Computed values

At the r²SCAN level, NbMoW4CN5 (Pm) shows a density of states N(E) averaged over approximately E_F ± 0.4 eV of 0.423 states/eV per atom.
According to r²SCAN, W4Cr9 (R-3m) (-1.6% biaxial strain in the (0001) plane) has a density of states N(E) averaged over approximately E_F ± 0.4 eV of 1.008 states/eV per atom and an avg. in-plane stress (+ = tension) of -9.070 GPa.
According to MS-B86bl, Ag3InSb2 (Cmcm) has a density of states N(E) averaged over approximately E_F ± 0.4 eV of 0.389 states/eV per atom.
At the v2-sregTM level, SrCu2O3 (Pmmn) (+0.8% biaxial strain in the (010) plane) shows a density of states N(E) averaged over approximately E_F ± 0.4 eV of 0.301 states/eV per atom.
At the LAK level, Hf5Si3 (P6_3/mcm) shows a density of states N(E) averaged over approximately E_F ± 0.4 eV of 0.466 states/eV per atom.
At the HSE level, CuWS4 (P2/c) shows a density of states N(E) averaged over approximately E_F ± 0.4 eV of 0.378 states/eV per atom.
According to r²SCAN, Ti3VAl2N2 (P3m1) has a density of states N(E) averaged over approximately E_F ± 0.4 eV of 0.485 states/eV per atom.
According to r²SCAN, IrCoNi2Si8 (R-3m) (under an applied pressure of 6 GPa) has a density of states N(E) averaged over approximately E_F ± 0.4 eV of 0.172 states/eV per atom.
At the GGA-PBEsol level, W2CoIr (Pmma) ((010)-plane biaxial strain: -2.25%, cell clamped out of plane) shows a density of states N(E) averaged over approximately E_F ± 0.4 eV of 0.731 states/eV per atom, an energy relative to the unstrained structure of 37.14 meV atom⁻¹ and an avg. in-plane stress (+ = tension) of -19.95 GPa.
At the MVS level, Mn2AlGaGe2 (Imma) (FM ordering) shows a density of states N(E) averaged over approximately E_F ± 0.4 eV of 0.424 states/eV per atom, a spin polarization near the Fermi level of -12.63 % and a largest atomic spin magnetic moment of 2.979 Bohr magnetons.
According to OFR2, TiCrIrZn (F-43m) (spins parallel) has a density of states N(E) averaged over approximately E_F ± 0.4 eV of 0.367 states/eV per atom, a spin polarization near the Fermi level of -32.34 % and a largest atomic spin magnetic moment of 3.041 Bohr magnetons.
At the MS0 level, SnCd2STe2 (C2/m) shows a density of states N(E) averaged over approximately E_F ± 0.4 eV of 0.154 states/eV per atom.
At the r²SCAN level, Ti2Nb4Mo8AlAg (C2/m) (+1.6% uniaxial strain parallel to [100]) shows a density of states N(E) averaged over approximately E_F ± 0.4 eV of 0.949 states/eV per atom, an energy relative to the unstrained structure of 2.606 meV atom⁻¹ and a longitudinal stress in uniaxial tension (+) or compression (−) of 3.272 GPa.
At the GGA-PBEsol level, LaAg2AlPb (I4_1/amd) shows a density of states N(E) averaged over approximately E_F ± 0.4 eV of 0.400 states/eV per atom.
At the r2SCAN+D3(BJ) level, Sn3Pt2Se10 (P-3m1) shows a density of states N(E) averaged over approximately E_F ± 0.4 eV of 0.098 states/eV per atom.
At the SCAN+rVV10 level, Au2CuPd7Sn2 (Cm) shows a density of states N(E) averaged over approximately E_F ± 0.4 eV of 0.411 states/eV per atom.
At the AM05 level, TaNbAsO7F (Amm2) shows a density of states N(E) averaged over approximately E_F ± 0.4 eV of 0.166 states/eV per atom.
According to OFR2, NbIr (Pnma) has a density of states N(E) averaged over approximately E_F ± 0.4 eV of 0.737 states/eV per atom.
According to GFN1-xTB (tight binding), cubic MgTi2O4 (-1.2% uniaxial strain parallel to [111]) has a density of states N(E) averaged over approximately E_F ± 0.4 eV of 1.091 states/eV per atom, an energy relative to the unstrained structure of 0.576 meV atom⁻¹ and a longitudinal stress in uniaxial tension (+) or compression (−) of -1.842 GPa.
According to GGA-PBEsol, Pt7Ni5 (Pmm2) (ε_biax = -2% in the (010) plane) has a density of states N(E) averaged over approximately E_F ± 0.4 eV of 1.441 states/eV per atom, a spin polarization near the Fermi level of -36.77 %, a largest atomic spin magnetic moment of 0.796 Bohr magnetons, an energy relative to the unstrained structure of 11.48 meV atom⁻¹ and an avg. in-plane stress (+ = tension) of -6.545 GPa.
At the GGA-PBEsol level, NiSi2P3 (Cc) shows a density of states N(E) averaged over approximately E_F ± 0.4 eV of 0.364 states/eV per atom and a total energy with respect to the Imm2-ordered phase of 19.85 meV atom⁻¹.
According to r²SCAN, In2GeS (Cm) has a density of states N(E) averaged over approximately E_F ± 0.4 eV of 0.176 states/eV per atom and a total energy with respect to the I-42d-ordered phase of 77.95 meV atom⁻¹.
According to DFT-LDA, Pt6Cu3AlIn2 (C2/m) has a density of states N(E) averaged over approximately E_F ± 0.4 eV of 0.251 states/eV per atom.
According to HSE, MnFe3Ni8 (Fmmm) (strained +4.5% in shear between [001] and [010]) has a density of states N(E) averaged over approximately E_F ± 0.4 eV of 0.263 states/eV per atom, a spin polarization near the Fermi level of -18.65 % and a largest atomic spin magnetic moment of 3.820 Bohr magnetons.